Calculated properties

monoclinic ZrTaSn2S4Se4 (C2/m) / r²SCAN (remark: doubtful: it includes the strain energy of another functional's geometry) / enthalpy of formation: -0.87 eV per atom
trigonal RbLi2ScAs2 (P-3m1) / MACE-MPA-0 (machine-learned potential) / enthalpy of formation: -0.81 eV per atom